DFT results

[PBE+D3(BJ)] LaCuZn (#44): lowest optical phonon at the zone centre (negative if imaginary) = 64.38 cm⁻¹
[DFT-PBE] Ba2ZrTiO6 (#99), input geometry with Cm symmetry: lowest optical phonon at the zone centre (negative if imaginary) = 82.28 cm⁻¹, mean electronic relative permittivity = 5.234, long-wavelength refractive index (mean over directions) = 2.288, birefringence (extraordinary less ordinary index) = -0.101